Computed values

## glassy Ga$_2$O$_3$, O vacancy (charge +1; the missing O was bonded to 3 Ga; nearest metals Ga at 1.5 Å, Ga at 1.8 Å, Ga at 2.3 Å, Ga at 3.2 Å and Ga at 3.3 Å)
LAK on r2SCAN geometries results
remark: not checked against measurements; a learned potential made the glass; this form is never the stable one in HSE06
rms EPR linewidth ΔB$_{rms}$ (whole pattern, In, Ga and H hyperfine structure): 53.6 mT
standard deviation of the full EPR spectrum due to In, Ga and H hyperfine splittings excluding the largest-contributing nucleus: 29.1 mT
spin participation number divided by the number of atoms in the cell (N ≈ 180): 0.042

## amorphous oxide with a metal composition of In:Ga:Zn = 1:4:1, interstitial H (charge 0; as H on metal; nearest metals Zn at 1.7 Å, Ga at 2.1 Å, Ga at 2.6 Å, Ga at 2.7 Å and Ga at 3.1 Å)
DFT (r2SCAN) results
remark: not checked against measurements; a learned potential made the glass; this form is never the stable one in HSE06
rms EPR linewidth ΔB$_{rms}$ (whole pattern, In, Ga and H hyperfine structure): 18.5 mT
standard deviation of the full EPR spectrum due to In, Ga and H hyperfine splittings excluding the largest-contributing nucleus: 4.3 mT
spin participation number divided by the number of atoms in the cell (N ≈ 170): 0.033

## amorphous In-Zn-O with In:Zn = 1:1, O vacancy holding one H (charge 0; as H on metal; the missing O was bonded to 2 In and 2 Zn; nearest metals In at 2.0 Å, Zn at 2.1 Å, In at 2.2 Å, Zn at 2.3 Å and Zn at 3.0 Å)
LAK on r2SCAN geometries results
remark: not checked against measurements; a learned potential made the glass; it may ionize in a larger cell; this form is never the stable one in HSE06
rms EPR linewidth ΔB$_{rms}$ (whole pattern, In, Ga and H hyperfine structure): 196.5 mT
standard deviation of the full EPR spectrum due to In, Ga and H hyperfine splittings excluding the largest-contributing nucleus: 14.0 mT
spin participation number divided by the number of atoms in the cell (N ≈ 160): 0.063

## amorphous In-Zn-O with In:Zn = 1:5, O vacancy (charge +1; the missing O was bonded to 4 Zn; nearest metals Zn at 1.9 Å, Zn at 1.9 Å, Zn at 2.0 Å, Zn at 2.1 Å and Zn at 3.5 Å)
DFT (r2SCAN) results
remark: not checked against measurements; a learned potential made the glass; it may ionize in a larger cell; this form is never the stable one in HSE06
rms EPR linewidth ΔB$_{rms}$ (whole pattern, In, Ga and H hyperfine structure): 9.7 mT
standard deviation of the full EPR spectrum due to In, Ga and H hyperfine splittings excluding the largest-contributing nucleus: 8.0 mT
spin participation number divided by the number of atoms in the cell (N ≈ 150): 0.113